First-principles data

crystal, case, theory, remark, ¹⁷O quadrupole coupling constant (C_Q) [MHz]
amorphous InGaZnO4 of low density (5.53 g/cm³), "O atom (bonded to 1 Ga and 3 Zn; 3.06 Å from the defect) at interstitial H (charge +1; as a hydroxyl; nearest metals In at 2.5 Å, Zn at 2.6 Å, Zn at 2.8 Å, Ga at 2.9 Å and Zn at 3.2 Å)", LAK on r2SCAN geometries, such values missed their lab check; a learned potential made the glass, -2.72
"In-Ga-Zn oxide (amorphous, 3:1:1 metal atomic ratio)", "O atom (bonded to 4 In; 3.28 Å from the defect) at an O vacancy holding one H (charge -1; as H on metal; the missing O was bonded to 3 In; nearest metals In at 1.8 Å, In at 2.0 Å, In at 2.5 Å, Zn at 2.6 Å and In at 3.6 Å)", LAK on r2SCAN geometries, "such values missed their lab check; a learned potential made the glass; metals trap two of the electrons, and in HSE06 such forms are almost never as stable as charge +1", -1.99